Computed values

tetragonal O3SrTi (space group I4/mcm), Cr at the Ti position, charge -1, spin 3/2, about C1 symmetry, nucleus: Ti with 6 O at 1.91 to 2.02 Å, 3.88 Å from the atom with the most spin, mean of 3 alike
functional: PBEsol on HSE06 geometries
remark: hardly checked against measurements for such a metal; some of the distortion may be the host's own; its structure isn't quite that of the measured centre
A_iso(⁴⁷Ti): 1.17 MHz
A_dip(⁴⁷Ti) (A∥ = A_iso + 2A_dip): -0.06 MHz

anatase TiO2 (space group I41/amd), Ni on Ti's site, charge -1, spin 1/2, about D2d symmetry, nucleus: Ti with 6 O at 1.85 to 1.99 Å, 3.75 Å from the atom with the most spin, mean of 4 alike
functional: PBEsol on HSE06 geometries
remark: hardly checked against measurements for such a metal
A_iso(⁴⁷Ti): -0.82 MHz
A_dip(⁴⁷Ti) (A∥ = A_iso + 2A_dip): -0.51 MHz